DFT results

Ta(NH)I3(ads) on nitrogen-terminated ε-TaN(10-11) | optB88-vdW//rev-vdW-DF2 (remark: the same calculation in rev-vdW-DF2 missed its lab check; a pose with a barely broken bond is lower; some starts fell apart, so it may be short-lived) | formation energy relative to Ta(s), HI(g), NH3(g) and H2(g): -7.01 eV
[Sn(C6H5N3)(H2O)3]2+ = [Sn(C6H5N3)(OH)(H2O)2]+ + H+ (aqueous), ligand, in any protonation state: benzotriazole | ωB97M-V/SMD//B3LYP-D4 with 12 explicit outer waters (remark: this method missed its lab check; the method's mean absolute error on like measurements is 1.6 log units) | dissociation constant (pKa, 25 °C): 4.3 | ΔG°_rxn(25 °C): 24.6 kJ/mol